DFT results

Task: estimate the HSE06 result for TaNb5 [Cmmm] (remark: without LO-TO splitting).
Answer: highest-frequency Γ mode without LO–TO splitting 185 cm⁻¹

Task: estimate the r2SCAN result for cubic NbW3 [Pm-3n].
Answer: volumetric mass density 16.03 g/cm^3, mean nearest-neighbour (NN) spacing 2.631 Å, lattice parameter along the a axis 5.111 Å, mean W–neighbor distance (12 nearest neighbors) 2.943 Å and mean Nb–neighbor distance (12 nearest neighbors) 2.857 Å